| Formula | Space group | System | Method | Remark | Result |
|---|---|---|---|---|---|
| the reaction Al(C2H5)* → Al* + C2H5* on Al-terminated Ni2Al3(10-11) | - | - | RPBE//rev-vdW-DF2 | the barrier may be too low, as DFT didn't follow the whole path | E_TS − E_IS, with the adsorbed reactant as initial state 0.97 eV |
| β-Si3N4(0001) with 6.0 NH2 and 6.0 NH per nm² | - | reaction N-SiHCl2* + NH2 → N-SiCl2* + NH3 (hydrogen abstraction by a radical; following N-H* + SiHCl3 → N-SiHCl2* + HCl; the grafted Si is bonded to one NH of the surface), 1.50 nm² cell | transition-state theory on r2SCAN+rVV10 | not checked against measurements | common logarithm of the rate coefficient in s⁻¹ for reaction from the adsorbed state at T = 300 °C 11.0; common logarithm of the rate coefficient in s⁻¹ for reaction from the adsorbed state at T = 400 °C 11.1 |
| amorphous In-Ga-Zn-O (In:Ga:Zn = 2:3:1) | - | O atom (bonded to 3 In; 3.01 Å from the defect) at an O vacancy holding one H (charge -1; as H on metal; the missing O was bonded to 1 In, 2 Ga and 1 Zn; nearest metals Ga at 1.6 Å, Ga at 1.8 Å, Zn at 2.5 Å, In at 2.8 Å and Ga at 3.3 Å) | r²SCAN | such values missed their lab check; a learned potential made the glass; metals trap two of the electrons, and in HSE06 such forms are almost never as stable as charge +1 | C_Q(¹⁷O) 5.24 MHz; EFG asymmetry parameter η 0.20 |
| amorphous In-Ga-Zn oxide (In:Ga:Zn = 1:3:6) | - | O atom (bonded to 1 In and 2 Zn; to 1 In and 3 Zn without the defect; 3.42 Å from the defect) at an O vacancy with one H 2.4 Å away (charge -1; as H on metal; the missing O was bonded to 2 In, 1 Ga and 1 Zn; the metals nearest to the vacant site are In at 1.7 Å, Ga at 1.9 Å, Zn at 2.3 Å, In at 2.6 Å and Zn at 3.4 Å) | r²SCAN | such values missed their lab check; a learned potential made the glass; it may ionize in a larger cell; metals trap two of the electrons, and in HSE06 such forms are almost never as stable as charge +1 | C_Q(¹⁷O) 4.73 MHz; EFG asymmetry parameter η 0.54 |
| orthorhombic zirconium disilicide (ZrSi2) | #63 | Sc diffusion via vacancies, replacing Zr, paired with a vacancy on the Zr sublattice, axis lengths c < a < b | PBEsol on r2SCAN geometries | not checked against measurements | impurity–vacancy binding energy (positive if attractive) -0.07 eV |
| SiH3CH3(ads) → SiH2CH3(ads) + H(ads) on iPr-dad-precovered (0.6 nm⁻²) Ni/Si-terminated NiSi(111) | - | 1.54 nm² cell, iPr-dad: 1,4-diisopropyl-1,4-diazabutadiene | RPBE//rev-vdW-DF2 | the saddle is mainly another motion than the bond's breaking; the clean surface's cell may differ in width; it binds differently on the clean surface | change in apparent activation energy relative to the clean surface, both measured from the gas phase 0.05 eV |
| hexagonal cobalt metal (Co) | #194 | cleavage on the (10-11) plane, cleaved between atomic layers spaced 1.56 Å apart | RPBE on rescaled PBEsol geometries | not checked against measurements | relaxed W_sep (1×1 cell, total for the two surfaces) 4.34 J m⁻²; unrelaxed cleavage energy (total for both faces) 4.38 J m⁻²; ideal cleavage strength (rigid separation, estimated at the opening where the PBEsol stress peaks) 30.1 GPa |
| Bi_Ti in a-Ti47N33O20 | - | sample mean, one value per site | PBEsol on r2SCAN geometries | not checked against measurements; a learned potential made the glass; only 1 site gave a value; sites were chosen for an easy hop of the host's atom | ΔE_a vs Ti self-diffusion, vacancy hop (barrier difference − binding) -0.51 eV |
| amorphous In-Ga-Zn-O (In:Ga:Zn = 1:1:4) | - | Ga atom (bonded to 4 O; 3.69 Å from the defect) at interstitial H (charge +1; as a hydroxyl; nearest metals Zn at 2.4 Å, In at 2.5 Å, Zn at 2.5 Å, In at 2.6 Å and Zn at 2.7 Å) | r²SCAN | not checked against measurements; a learned potential made the glass; includes a lasting rearrangement of the glass; without the cell's charged background, about 0.2 eV higher per unit of positive charge; with the core hole its sign may differ | ΔE_B(Ga 1s, initial state) with respect to the pristine-film Ga average 0.12 eV; initial-state ΔBE(Ga 1s) vs. the same atom without the defect -0.06 eV |
| the reaction H2* + F* → HF* + H* on Ir(211) precovered with 14.6 F per nm² | - | 1.09 nm² cell | rev-vdW-DF2 | the layer has a lower arrangement that the search missed; the layer rearranges into a higher form than its reference, and a lower one may exist | transition-state H–H bond length for the bond being broken 1.01 Å; r(H···F) of the newly forming bond in the transition structure 1.34 Å; rigid-slab imaginary frequency at the first-order saddle point, given as a positive number 846 1/cm; Bader charge on the adsorbate in the transition state (net) -0.27 e; ZPE correction to the forward barrier 0.03 eV |
| the reaction Al(C2H5)Cl* → AlCl* + C2H5* on Al/Cu-terminated θ-CuAl2(101) | - | - | harmonic transition-state theory on rev-vdW-DF2 | this method missed its lab check on barriers | log10(k_1/s⁻¹), forward step, T = 200 °C 4.4; log10(k_1/s⁻¹), forward step, T = 300 °C 5.8; log10(k_1/s⁻¹), forward step, T = 400 °C 6.8; log10 of the reverse rate constant in s⁻¹ at 300 °C, per site at unit coverages 6.3 |
| monoclinic zirconium oxide | - | complex formed by Sc incorporated on the Zr sublattice and Si incorporated on the Zr sublattice, net charge -1 e | r²SCAN | such values missed their lab check, which had only other elements | initial-state Zr 3d BE shift vs. pristine bulk (one atom, 3.2 Å from defect center) -0.05 eV; initial-state Zr 3d BE shift vs. pristine bulk (one atom, 3.8 Å from defect center) -0.38 eV; initial-state Zr 3d BE shift vs. pristine bulk (one atom, 4.3 Å from defect center) -0.21 eV; initial-state Zr 3d BE shift vs. pristine bulk (one atom, 5.5 Å from defect center) -0.36 eV |